Computed values

| compound | symmetry | method | N(E) within ~0.2 eV of EF [states/eV per atom] | shear modulus (VRH average) [GPa] | isotropic Young's modulus in the Voigt–Reuss–Hill (VRH) scheme [GPa] | elastic constant C11 [GPa] | elastic constant C12 [GPa] | elastic constant C13 [GPa] |
|---|---|---|---|---|---|---|---|---|
| trigonal BaCaZn2Ga2 intermetallic | #164 | GGA-PBEsol | 0.450 | 32.26 | 78.63 | 111.8 | 24.50 | 19.88 |